Calculated properties

rev-vdW-DF2//r2SCAN+rVV10 run on NH2/NH-terminated β-Si3N4(0001) (6.0 NH2/nm², 6.0 NH/nm²), etch step (*N)SnF3 + H2O(g) → *NH + SnF3(OH)(g) (H2O breaking the last Sn-N back bond; once the site has reacted with 2 HF; Sn in place of the reacting Si atom; the site also has a dative bond to *NH; the site also has a dative bond to *NH2), simulation box with 1.50 nm² in-plane area (remark: not checked against measurements) finished: adsorption energy before reaction (negative if bound) = -0.51 eV, reaction energy (from the separated reactants to the separated products) = 1.32 eV, reaction energy (from the separated reactants to the separated products, at the best site found) = 1.19 eV, reaction energy (from the separated reactants to the adsorbed products, before desorption) = -0.87 eV, desorption energy of the gaseous product = 2.19 eV
HSE06-D3(BJ)//r2SCAN+rVV10 run on amorphous SiO2 with 1.4 free OH per nm², ligand transfer O* + CCl4 → O-CCl3* + Cl*, which hands Cl to a top Si atom (originally bonded to 4 O), 1.45 nm² cell (remark: not checked against measurements; one patch of a glass that a learned potential made; the site is in a strained three-membered ring; the surface is metastable, as it has a lower form) finished: adsorption energy before reaction (negative if bound) = -0.62 eV, reaction energy (from the separated reactants to the product) = -1.78 eV
ωB97M-V//r2SCAN+rVV10 run on fluorinated In2O3(111) surface of the bixbyite phase at a F coverage of 3.4 nm⁻², ligand transfer F* + SiHCl(CH3)2 → H* + SiFCl(CH3)2, which hands H to a top In atom (originally bonded to 3 O and 3 F), periodic surface cell, 1.78 nm² in area (remark: not checked against measurements) finished: adsorption energy before reaction (negative if bound) = -0.53 eV, reaction energy (from the separated reactants to the separated products) = 0.21 eV, reaction energy (from the separated reactants to the adsorbed products, before desorption) = -0.49 eV, desorption energy of the gaseous product = 0.70 eV
HSE06-D3(BJ)//r2SCAN+rVV10 with a CCSD(T) cluster correction run on chlorine-covered silicon (110) surface, reaction SiH2(g) + Cl* → SiH2Cl* (insertion in a surface bond) at a surface Si atom, slab model with a 1.25 nm² lateral cell (remark: not checked against measurements; a structure isn't fully relaxed; includes the strain of a crowded layer) finished: adsorption energy before reaction (negative if bound) = -0.35 eV, reaction energy (from the separated reactants to the product) = -2.47 eV
rev-vdW-DF2//r2SCAN+rVV10 run on unpassivated Ir(111) surface, reaction BCl3 → BCl2* + Cl* (dissociative adsorption), slab model with a 1.02 nm² lateral cell (remark: not checked against measurements) finished: adsorption energy before reaction (negative if bound) = -1.07 eV, reaction energy (from the separated reactants to the product) = -1.31 eV, reaction energy (from the separated reactants to the product, at the best site found) = -1.51 eV
RPBE//r2SCAN+rVV10 run on Cl-covered Ge(111), reaction GeH4(g) + Cl* → H* + GeH3Cl(g) (exchange with a surface group; the two bonds swap partners) at a surface Ge atom, 1.25 nm² cell (remark: not checked against measurements) finished: adsorption energy before reaction (negative if bound) = 0.07 eV, reaction energy (from the separated reactants to the separated products) = -0.19 eV, reaction energy (from the separated reactants to the adsorbed products, before desorption) = -0.12 eV, desorption energy of the gaseous product = -0.08 eV
r2SCAN+rVV10 run on bare Al0.5Ga0.5As(110), reaction PH3(g) → PH2* + H* (dissociative adsorption; PH2 goes to the Ga atom and H to the As atom) at two bonded surface atoms (bare Ga and bare As), slab model with a 1.36 nm² lateral cell (remark: not checked against measurements; one random arrangement of the alloy) finished: adsorption energy before reaction (negative if bound) = -0.83 eV, reaction energy (from the separated reactants to the product) = -0.54 eV
rev-vdW-DF2//r2SCAN+rVV10 run on amorphous HfO2 at zero adsorbate coverage, ligand transfer O* + NbCl5 → O-NbCl4* + Cl*, which hands Cl to a top Hf atom (originally bonded to 5 O), periodic surface cell, 1.19 nm² in area (remark: not checked against measurements; one patch of a glass that a learned potential made) finished: adsorption energy before reaction (negative if bound) = -2.83 eV, reaction energy (from the separated reactants to the product) = -2.84 eV
RPBE//r2SCAN+rVV10 run on fluorinated β-Ga2O3(010), θ(F) = 11.6 nm⁻², ligand transfer F* + BCl3 → Cl* + BFCl2, which hands Cl to a top Ga atom (originally bonded to 3 F and 2 O; already with 2 Cl in place of as many F), periodic surface cell, 1.37 nm² in area (remark: not checked against measurements; the surface is metastable, as it has a lower form) finished: adsorption energy before reaction (negative if bound) = 0.20 eV
HSE06-D3(BJ)//r2SCAN+rVV10 run on clean Si(001)-(2×1) with one subsurface As atom just below the reaction site, reaction AsH3(g) → AsH2* + H* (dissociative adsorption) at the two atoms of one dimer (bare Si and bare Si), slab model with a 2.36 nm² lateral cell (remark: not checked against measurements; its electronic state is in doubt) finished: adsorption energy before reaction (negative if bound) = -1.14 eV, reaction energy (from the separated reactants to the product) = -2.37 eV
HSE06-D3(BJ)//r2SCAN+rVV10 run on H-covered Si(001)-2×1, with one C atom just under the site, reaction Si3H8(g) + H* → SiH3* + Si2H6(g) (exchange with a surface group; the molecule's Si atom gives one of its own H atoms to the leaving group, and takes the surface's) at a surface Si atom, slab model with a 2.36 nm² lateral cell (remark: not checked against measurements) finished: adsorption energy before reaction (negative if bound) = -0.65 eV, reaction energy (from the separated reactants to the separated products) = -0.28 eV, reaction energy (from the separated reactants to the adsorbed products, before desorption) = -0.59 eV, desorption energy of the gaseous product = 0.31 eV
RPBE//r2SCAN+rVV10 run on otherwise unpassivated Al0.25Ga0.75N(10-10) surface, reaction NH3(g) + CH3* → NH2* + CH4(g) (exchange with a surface group; the molecule's H atom bonds to the surface group's C atom, and the rest of the molecule stays on the surface) at a surface Ga atom, neighbouring N site occupied by H, cell area 1.29 nm² (remark: not checked against measurements; one random arrangement of the alloy) finished: adsorption energy before reaction (negative if bound) = -0.99 eV, reaction energy (from the separated reactants to the separated products) = -0.41 eV, reaction energy (from the separated reactants to the adsorbed products, before desorption) = -0.26 eV, desorption energy of the gaseous product = -0.15 eV
RPBE//r2SCAN+rVV10 run on β-ZrF4 (100) surface, ligand transfer F* + Si(CH3)4 → CH3* + SiF(CH3)3, which hands CH3 to a top Zr atom (originally bonded to 6 F), periodic surface cell, 1.54 nm² in area (remark: not checked against measurements) finished: adsorption energy before reaction (negative if bound) = 0.49 eV, reaction energy (from the separated reactants to the separated products) = 0.93 eV, reaction energy (from the separated reactants to the adsorbed products, before desorption) = 1.14 eV, desorption energy of the gaseous product = -0.21 eV
r2SCAN+rVV10 run on Si0.5Ge0.5(100) 2×1 with a single H bonded to each dimer atom, etch step (*Ge)2(*SiH)GeH + HF(g) → (*Ge)(*SiH)GeHF + *GeH (HF breaking the Ge-Ge back bond), periodic surface cell, 1.22 nm² in area (remark: not checked against measurements; one random arrangement of the alloy) finished: adsorption energy before reaction (negative if bound) = -0.23 eV, reaction energy (from the separated reactants to the product) = 0.30 eV